Calculated properties

Ge$_{2}$Sc$_{2}$Te$_{5}$ (P$\bar{3}$m1) (uniaxially strained by -1.2% along [11$\bar{2}$0]) was studied in rev-vdW-DF2, where its volume equals 28 Å³ per atom. Hf$_{2}$Cd intermetallic (I4/mmm) was studied in DFT-PBEsol, where its lowest optical phonon at the zone centre (negative if imaginary) equals 90.06 cm⁻¹. the lithium silver fluoride Li$_{3}$Ag$_{2}$F$_{5}$ (Immm) was studied in PBEsol+D3(BJ) (remark: doubtful: it includes the strain energy of another functional's geometry), where its formation energy equals -2.3 eV per atom. Within PBE+D3(BJ), MoSe$_{2}$Te$_{2}$W (P2$_{1}$/m) is found to have a density of states within about 0.4 eV of the Fermi level of 0.308 states/eV per atom. the cadmium zinc fluoride Cd$_{2}$ZnF$_{6}$ (Immm) (3 GPa) was studied in rev-vdW-DF2, where its volume equals 12 Å³ per atom. Within PBE+D3(BJ), SnAl$_{4}$ intermetallic (R$\bar{3}$m) (remark: doubtful: it includes the strain energy of another functional's geometry) is found to have a formation energy of 0.1 eV per atom. the hafnium zirconium oxide HfZr$_{3}$O$_{8}$ (Pmm2) was studied in DFT-PBE (remark: doubtful: it includes the strain energy of another functional's geometry), where its formation energy equals -3.4 eV per atom. Within DFT-PBE, the indium gallium arsenide InGa$_{4}$As$_{5}$ (Imm2) (under biaxial strain of +2% in the (001) plane, other dimensions fixed) is found to have a mean distance to the nearest neighbour of 2.538 Å, a shortest distance from In to its first shell of neighbours of 2.658 Å and a longest distance from In to its first shell of neighbours of 2.696 Å. Within DFT (LDA), Pt$_{4}$S$_{2}$SeTe$_{5}$ (P3m1) is found to have a volume of 22 Å³ per atom. C$_{5}$Ge$_{2}$Si$_{5}$ (Cm) was studied in MACE-MPA-0 (machine-learned potential) (remark: doubtful: it relaxed to a cell whose proportions differ from the given one's by over 8%), where its bulk modulus equals 134 GPa. Within DFT-PBE, the vanadium platinum telluride VPtTe$_{4}$ (P2/m) (2 GPa) is found to have a net magnetic moment of 0.3 μB per atom. Within LDA+SOC, fluorite-type PtAl2 (Fm-3m) is found to have a density of states within about 0.2 eV of the Fermi level of 0.391 states/eV per atom and a mean Fermi velocity of 9.521 10⁵ m/s.